According to HSE06 ΔSCF, a Si atom (bonded to 1 O at 1.66 Å and 3 C at 1.78 to 1.94 Å; 1.8 Å from the defect's centre; 0.1 Å into the 4H-SiC from the interface) at a C dangling bond (backed by three Si) (charge -1; 0.2 Å into the 4H-SiC from the interface) in a stack of SiO2 on 4H-SiC(1-100) (remark: atoms' shifts narrowly missed their lab check; one small model of the interface; the frozen core made Si's shifts 12% too large in test molecules) has a Si 2p core-level shift (CLS) referenced to the average binding energy inside the 4H-SiC with the defect absent of -0.39 eV.

At the PBEsol ΔSCF on HSE06 geometries level, a Si atom (bonded to 1 H at 1.53 Å, 1 O at 1.72 Å and 3 Si at 2.33 to 2.50 Å; bonded to the added H; 0.4 Å into the Si from the interface) at interstitial H (charge -1; 0.5 Å into the amorphous SiO2 from the interface) in a stack of SiO2 on (111) silicon (remark: atoms' shifts narrowly missed their lab check; one small model of the interface; the frozen core made Si's shifts 12% too large in test molecules) shows a Si 2p binding energy shift with respect to the average in the interior of defect-free silicon of -0.02 eV, an initial-state part of ΔEB(Si 2p) w.r.t. the mean EB of interior sites in the Si with the defect absent of -0.36 eV and a Si 2p BE shift due to core-hole screening, relative to the mean line inside the Si in the absence of the defect of 0.34 eV.